| Crystal | Symmetry | Case | Method | Remark | Density of states within about 0.2 eV of the Fermi level [states/eV per atom] |
|---|---|---|---|---|---|
| As2Ga2S3Te3 | R3m, no. 160 | +1% biaxial strain in the (0001) plane | LAK | doubtful: the average over energy may be far from the value at the Fermi level itself, and can even change the other way | 0.091 |